Simulation summary

(110)-oriented titanium(III) nitride surface, thickness t = 4.5 Å by PBE -> surface energy σ 2.81 J/m^2
Ni2InSn (Fm-3m), (110) surface, 4.5 Å film by PBE -> surface energy σ 0.64 J/m^2
(010)-oriented HfZr5N6 surface (C2/m), thickness t = 14.5 Å by PBE (remark: doubtful: it includes the strain energy of another functional's geometry) -> surface energy σ 2.53 J/m^2
(110)-oriented MnFeNi surface (I4mm), thickness t = 3.5 Å by PBE (remark: not the ground state) -> surface energy σ 2.10 J/m^2
(100)-oriented TaNbP2 surface (Imm2), thickness t = 8.3 Å by PBE (remark: doubtful: it includes the strain energy of another functional's geometry) -> surface energy σ 2.83 J/m^2
(110)-oriented Li2GaPTe surface (P4/mmm), thickness t = 7.6 Å by r2SCAN+D3(BJ) (remark: doubtful: it includes the strain energy of another functional's geometry) -> surface energy σ 0.51 J/m^2
FePtGeSi (P21), (100) surface, 9.4 Å film by PBE (remark: doubtful) -> surface energy σ 0.96 J/m^2
TiSi (Cmmm), (100) surface, 9.1 Å film by PBE -> surface energy σ 1.60 J/m^2